Simulation summary

Ta3N5 in Cmcm, interstitial Ti / HSE06 (remark: a lower state may be missing; this method missed its lab check on levels) / ZPL position for hole capture by a center of charge +3: 1.37 eV / Franck-Condon shift d$_{FC}$ for capture of a hole by a center of charge +3: 0.75 eV / mean phonon energy E$_{ph}$ for capture of a hole by the +3 charge state: 53 meV / lower-bound Huang-Rhys factor for capture of a hole by the defect with charge +3: 14.2 / classical barrier ΔE$_b$ for non-radiative hole capture in the +3 charge state: 0.13 eV / peak emission energy E$_{em}$ for hole capture at charge +3 (if radiative): 0.62 eV